free-standing (101) slab of tetragonal (P42/nmc) Hf0.5Zr0.5O2 with 6 cation layers, indexed on a 3.6 × 3.6 × 5.2 Å cell, Hf and Zr in alternate planes, bare, doped with 1 Si for Hf per 45 Å² cell, dopants in the outermost cation layer; r2SCAN+rVV10 (remark: this method missed its lab check; the doped film is only metastable); segregation energy E_seg with respect to the middle of the film (negative values favor segregation) -0.068 eV per Si
hydroxylated (001)-oriented monoclinic HfO2 surface with 7.6 × 10¹⁴ bridging OH/cm², band of the Si-O stretch of O bonded to two Hf and Si (mixed with the skeletal bend at Si bonded to three C and O; one mode per cell) at the reacting site after the step O-H* + SiMe3(NMe2) → O-SiMe3* + HNMe2, 1.1 nm² cell; GGA-PBEsol (remark: the product may have lower forms); average bond length for the stretching mode 1.682 Å